We ran r2SCAN+rVV10 on an N atom (in a molecule with no bond to the surface; bonded to 2 H and N) of intact adsorbed N2H4 on TMS-functionalized α-cristobalite SiO2(101) with 2.4 O-TMS and 2.4 OH per nm² (adsorbate coverage of 0.61 per nm²) (remark: one of several forms of this termination) and found that its shortest N–H bond length is 1.01 Å, its longest N–H bond length is 1.02 Å, its r(N-N) is 1.44 Å and its Δz above the uppermost heavy atom of the adsorbate-free surface is -1.6 Å.